compound  space group  case  functional  remark  result
nickel cobalt selenide (NiCo2Se4)  Fd-3m, No. 227  -  PBE  -  density of states within about 0.4 eV of the Fermi level 0.499 states/eV per atom
cobalt nickel silicide (Co2NiSi6)  I4/mmm, No. 139  under uniaxial strain of +2% in the [110] direction  PET-OMAD-S (machine-learned potential)  -  volume 12.7 Å³/atom
rubidium sodium selenide (Rb5NaSe3)  P-62m, No. 189  -  PBE  doubtful  hole mass (harmonic mean over directions) 0.766 m_e
magnesium mercury zinc oxide (MgHg3Zn2O6)  P3m1, No. 156  -  vdW-DF-cx  -  calculated band gap 0.00 eV
rubidium zinc arsenide (RbZn4As3)  P4/mmm, No. 123  +1.6% [110] uniaxial strain, lateral dimensions fixed  PBEsol+D3(BJ)  -  energy relative to the unstrained cell 1.195 meV/atom; uniaxial stress, positive in tension 1.199 GPa
hafnium titanium silicide (HfTiSi4)  F222, No. 22  2.5 GPa  PBE  -  density of states within about 0.2 eV of the Fermi level 0.346 states/eV per atom
Co2CuAl2 intermetallic  R-3m, No. 166  -  PET-OMat-S (machine-learned potential)  without LO-TO splitting  highest zone-center phonon frequency 367 cm-1
Fe2CoCu  P2/m  -  PBE  -  calculated band gap 0.00 eV
YGaAl6O12  P1  on the lattice of YInAl6O12  HSE03  -  calculated smallest direct gap 5.097 eV
rutile stannic oxide  -  biaxially strained by +1% in the (001) plane  rigid-ion Morse (force field)  -  energy relative to the unstrained cell 2.992 meV/atom; mean in-plane stress, positive in tension 3.944 GPa
Mg6S4SeTe  P3m1, No. 156  -  PBEsol  -  elastic constant C13 35.33 GPa; elastic constant C33 79.20 GPa; elastic constant C44 13.09 GPa; Poisson's ratio (Hill average) 0.358; longitudinal speed of sound in a polycrystal 5.169 km/s; transverse speed of sound in a polycrystal 2.430 km/s
Zn3S2Se  P3m1, No. 156  -  RPBE  -  calculated smallest direct gap 1.664 eV
In4Se3S  P3m1, No. 156  -  PBEsol+D3  -  formation energy -0.55 eV/atom
Mn4Al11  P-1  +3.6% biaxial strain in the (100) plane, other dimensions held  LDA  doubtful  largest spin moment on one atom 2.301 μB
In3ScBi2Sb2Te12  -  2D form  RPBE  doubtful  ionization energy 5.08 eV
Al2PBi  R-3m, No. 166  biaxially strained by -1.2% in the (0001) plane  PBEsol  -  strain normal to the (0001) plane 1.438 %